Calculated properties

Crystal  Case  Functional  Remark  Initial-state chemical shift of the Zn 1s binding energy from its mean in the defect-free film [eV]  Initial-state chemical shift of the Zn 1s XPS binding energy from the same atom's defect-free value [eV]
amorphous oxide of Ga and Zn in the atomic ratio 1:5  Zn atom (bonded to 4 O; 3.96 Å from the defect) at an O vacancy with one H 2.5 Å away (charge -1; as H on metal; the missing O was bonded to 1 Ga and 3 Zn; the metals nearest to the vacant site are Ga at 1.6 Å, Zn at 1.6 Å, Zn at 1.7 Å, Zn at 2.5 Å and Ga at 3.2 Å)  r2SCAN meta-GGA  not checked against measurements; a learned potential made the glass; metals trap two of the electrons, and in HSE06 such forms are almost never as stable as charge +1; without the cell's charged background, about 0.2 eV higher per unit of positive charge; with the core hole its sign may differ  -0.19  -0.10
amorphous In-Zn oxide (In:Zn = 1:5)  Zn atom (bonded to 4 O; 3.10 Å from the defect) at interstitial H (charge -1; as a hydroxyl; nearest metals Zn at 2.4 Å, Zn at 2.4 Å, In at 2.6 Å, Zn at 2.7 Å and In at 2.9 Å)  r2SCAN meta-GGA  not checked against measurements; a learned potential made the glass; it may ionize in a larger cell; metals trap two of the electrons, and in HSE06 such forms are almost never as stable as charge +1; without the cell's charged background, about 0.2 eV higher per unit of positive charge; with the core hole its sign may differ  -0.30  -0.38